With HSE06, we obtain for a neutral Yb vacancy in YbB2 in P6/mmm (54-atom cell) a DOS near E_F (about ±0.4 eV) of 0.249 states/eV per atom.